Calculated properties

We ran PW91+U on CuRh2O4 (Fd-3m) (at 9 GPa) and found that its net spin moment is 0.11 μB/atom.

When HfZr₂N₃ (I4/mmm, no. 139) (+2% biaxial strain in the (100) plane) is calculated with DFT (PBEsol) (remark: doubtful: the k-mesh, or the interpolation on it, may be too coarse), the mean density of states in a window of roughly ±0.2 eV centred on E_F is 0.308 states/eV per atom.

We ran DFT (PBEsol) on K₃TaNb₂O₉ (Cm, no. 8) (-1% biaxial strain in the (100) plane) (remark: doubtful) and found that its hole eff. mass (directional harmonic avg.) is 1.516 m_0.

We ran hybrid DFT (HSE06) on LiBiHfZrO₆ (F-43m, no. 216) (at 9 GPa) and found that its theoretical E_gap is 2.28 eV.

When Ni₃GeSi₂ (Pm, no. 6) (+2% uniaxial strain along [001]) is calculated with DFT (r2SCAN), the volume is 11.9 Å^3/atom.

When FeCoCuPb (F-43m) is calculated with MACE-MPA-0 (machine-learned potential), the formation enthalpy is 0.43 eV per atom.

When ordered Sn₀.₅Ge₀.₅Se₂ (P2/m, no. 10) (-1% uniaxial strain along [001]) is calculated with PBE+D3(BJ), the longest Ge–neighbour distance in the first coordination sphere is 2.603 Å and the average Poisson strain is 0.353 %.

When ordered GaP₀.₅As₀.₅ (P-4m2, no. 115) (on the lattice of In2PAs) is calculated with PET-OMAD-S+D3(BJ) (machine-learned potential), the incompressibility is 24 GPa.

When VCrSe₂ (C2/m, no. 12) (+2% biaxial strain in the (001) plane, other dimensions held) is calculated with SevenNet-l3i5 (machine-learned potential) (remark: doubtful), the strain-induced change in total energy is 7.450 meV per atom and the direction-averaged in-plane stress σ_ip (positive for tension) is 3.214 GPa.

When W₂IrPt (Pmm2, no. 25) (-2.25% biaxial strain in the (100) plane) is calculated with PET-MAD-S 1.6 (machine-learned potential), the strain-induced change in total energy is 27.90 meV per atom and the direction-averaged in-plane stress σ_ip (positive for tension) is -13.26 GPa.

When CSi3 (R3m) is calculated with DFT (LDA), the mean density of states in a window of roughly ±0.2 eV centred on E_F is 0.190 states/eV per atom and the mean Fermi velocity ⟨v_F⟩ is 7.358 10⁵ m/s.

We ran DFT (PBEsol) on BaPd₂CTe (P4mm, no. 99) and found that its D_calc is 7.896 g cm⁻³, its mean NN distance is 2.506 Å, its cell parameter a is 3.912 Å, its c is 6.730 Å and its average of the 5 shortest interatomic distances from the Te site is 2.838 Å.